Calculated properties

crystal; symmetry; system; functional; remark; magnetization M [μB per atom]; measured
HfVSi2O7; C2; -; rSCAN; -; 0.27; -
BaMo2O4 (barium molybdenum oxide); I4_1/amd, #141; in the CaMo2O4 lattice; r2SCAN meta-GGA; -; 0.00; -
MgCd2Nd; Fm-3m; -; r2SCAN meta-GGA; -; 0.91; -
Ni-Al compound Ni5Al; Cmmm, #65; -; HSE06 hybrid DFT; -; 0.55; -
PrNiO3; R-3c; -; PBEsol+U; -; 0.60; -
Mn-Ni-Ga compound MnNi2Ga; P4/mmm, #123; -; GGA-PBEsol; -; 1.06; MnNi2Ga (Fm-3m): saturation moment per atom 1 μB (bulk samples)
Ti3Ge (titanium germanide); Pm-3n, #223; in the Ti3Sn lattice; DFT-LDA; -; 0.00; -
V2Na2Br5Cl; Amm2, #38; -; r2SCAN meta-GGA; "not the ground state; doubtful: two programs disagree under PBEsol"; 0.60; -
PuCs2Br3Cl3; P1, #1; -; PBEsol+U; -; 0.44; -
infinite-layer NiLaO2; -; -2.4% equibiaxial strain in (001); HSEsol; -; 0.24; -
Na2CoSnO4 (sodium cobalt tin oxide); P2/m, #10; -; GGA-PBEsol; -; 0.38; -
PbMn2O6 (lead manganese oxide); P-31m, #162; -; GGA-PBEsol; not the ground state; 0.62; -